DFT results

single N adatom on the Ta(110) surface by r2SCAN+rVV10 => shortest distance to an Ta atom at the most stable adsorption site 2.02 angstrom, perpendicular height over the clean surface's highest atom, in the most favorable site 0.27 angstrom, Bader partial charge at the energetically preferred site -1.73 e, unsigned Hirshfeld spin moment of the adatom in its ground-state adsorption site 0.00 Bohr magnetons